Computed values

At the GW (G0W0@r2SCAN) level, SiC in Pnma shows a calculated band gap of 3.7 eV. Experimentally, SiC (6H, P63mc) has a band gap of 3.0 eV (298 K).

At the HSE06, on the structure from r2SCAN level, TiCuGd₂O₆ in P2₁/m shows an electronic permittivity of 4.85.

According to r2SCAN+rVV10, Mo₂Ga₃S₇ in P-6 has a volume of 21 Å³ per atom.

According to r2SCAN meta-GGA, Os₃Ru₂Re₉W in P-62m has an energy of formation of 0.0 eV per atom.

According to r2SCAN meta-GGA, InIrCa₄ in C2/c has an energy of formation of -0.4 eV per atom.

According to r2SCAN meta-GGA, BaSbO₃ in Fm-3m has an energy of formation of -2.2 eV per atom.

According to r2SCAN+rVV10, with independent particles, ZrMgTe₂IBr in P3m1 has a film's extinction coefficient k at 193 nm of 1.06 and a film's refractive index n at 193 nm of 2.34.

According to r2SCAN meta-GGA, Hf₂LuCaN₄ in Imma has a least plasma energy over polarisations of 4.78 eV, a ratio of the second-greatest to the greatest of the three principal plasma energies of 0.99, a share of sunlight that a flat surface absorbs of 48 %, a transmittance of daylight through a film 10 nm thick of 94 %, a plasmonic quality −ε1/ε2 at 633 nm of 0.00 and a reflectance at 633 nm of 3 %.